Simulation summary

RPBE run on (0001) rhombohedral SnGa2Pd2Mg surface (#160) (remark: relaxed again to a volume 11% larger than its try's) finished: RPBE adsorption energy of CO = -0.50 eV
RPBE run on U2SiSb (C2/m), (100) surface finished: RPBE adsorption energy of CO = -0.54 eV